Calculated properties

La2YIr (Pnma); DFT (r2SCAN); magnetic moment 0.11 μB/atom
Cu3Nb4O12 (Im-3); DFT (r2SCAN); density 5.82 g/cm³; energy above competing phases 25 meV/atom; cohesive energy 6.03 eV/atom; states at Fermi level 0.30 per eV per atom
hafnium indium boride (Hf3InB5) (P-6m2); DFT (PBEsol); shear modulus 101 GPa; Young's modulus 258 GPa
AsBaSb2 (C2); r²SCAN+rVV10; volume 32.2 Å³/atom
calcium copper oxide (CaCu3O4) (Pm-3n), (211) surface plane; r²SCAN+U+rVV10; surface energy 1.47 J/m2
Zr8Rh4PdCu3Sn8 (P-4); DFT (r2SCAN); density 7.98 g/cm³; cohesive energy 5.29 eV/atom; states at Fermi level 0.341 per eV per atom
potassium telluride (KTe4) (P2_1/c); r²SCAN+rVV10; density 4.87 g/cm³; energy above competing phases 27 meV/atom; cohesive energy 2.59 eV/atom
silver tantalum sulfide (Ag3Ta4S8) (P6_3mc), element: Ag, temperature: 600, vacancies: 0; PET-MAD, by classical dynamics; log10 of Ag's tracer diffusion coefficient (or its upper limit) at 600 K in the perfect crystal, in dynamics under a universal potential -4.81 cm²/s; activation energy of Ag's diffusion in the perfect crystal, in dynamics under a universal potential 0.16 eV
Bi2WO6 (bismuth tungstate) (C2); hybrid DFT (HSE06); calculated least direct gap 3.90 eV; calculated band gap with spin-orbit coupling 3.37 eV
titanium molybdenum nitride (Ti4MoN4) (I4/m); DFT (r2SCAN); magnetic moment 0.00 μB/atom
BeCuGaHgTe4 (I-4), (110) surface plane; r²SCAN+rVV10; surface energy 0.44 J/m2
scandium tantalum germanide (ScTaGe) (P-62m); DFT (r2SCAN); volume 18.8 Å³/atom